Calculated properties

compound & symmetry & system & method & E_bind (positive = bound) for (Ba_Hf–Si_Hf)′′ from Ba_Hf′′ + Si_Hf^× [eV] \\
\hline
monoclinic HfO2 & P21/c & Ba on Hf's site next to Si on Hf's site & PBE0 & 1.40 \\